monoclinic Zn$_{2}$As$_{2}$O$_{7}$ (No. 12), at 15 GPa by HSE06 hybrid DFT => calculated minimum direct band gap 5.256 eV